Ag2GeS2Se [Cmc21] by r2SCAN => formation energy -0.3 eV/atom
LiYbPb [P-6m2] by HSE06 (remark: doubtful: it includes the strain energy of another functional's geometry) => formation energy -0.5 eV/atom
Sc4In3AlN8 [R3m] by HSE06 (remark: doubtful: it includes the strain energy of another functional's geometry) => formation energy -1.1 eV/atom
ilmenite-type magnesium metastannate by LDA (remark: doubtful: it includes the strain energy of another functional's geometry) => formation energy -2.4 eV/atom
Sc3CF3 [R-3] by r²SCAN+D3(BJ)-ATM => formation energy -2.7 eV/atom
Sc3RuGa2Zn3 [P-62m] by LDA (remark: doubtful: it includes the strain energy of another functional's geometry) => formation energy -0.4 eV/atom
Cd3Hg3SeTe5 [P3m1] by SG4 => formation energy -0.2 eV/atom
MgSc2Pd3 [P-3m1] by PBEsol => formation energy -0.9 eV/atom